DFT results

DD-PBE0 on HSE06 geometries run on monoclinic HfO2, missing oxygen atom paired with a tungsten-for-hafnium substitution (v_O–W_Hf), charge 0, spin 1, on the O site with 4 Hf at a mean 2.20 Å, about C1 symmetry, nucleus: Hf with 7 O at 2.04 to 2.27 Å, 3.33 Å from the atom with the most spin (remark: hardly checked against measurements for such a metal; the isotropic part lacks core polarization) finished: isotropic hyperfine coupling constant of ¹⁷⁷Hf = 6.08 MHz, dipolar ¹⁷⁷Hf hyperfine coupling constant T (A∥ = a_iso + 2T) = 0.27 MHz